Formula, Symmetry, Case, Method, Remark, Overall reaction energy per removed atom [eV]
bare (0001) surface of α-Al2O3, -, "reaction Al* + 3 HCl(g) + NMe3(g) → Al vacancy holding 3 H + AlCl3(NMe3)(g) at a top Al atom (originally bonded to 3 O), 1.37 nm² cell", HSE06-D3(BJ)//r2SCAN+rVV10, not checked against measurements, -3.12
ZnCl2 in its bulk form, Pna21, etch reaction ZnCl2(s) + 2 HI(g) → ZnI2(g) + 2 HCl(g), ωB97M-V//r2SCAN+rVV10, only r2SCAN+rVV10 has a lab check's verdict, 1.04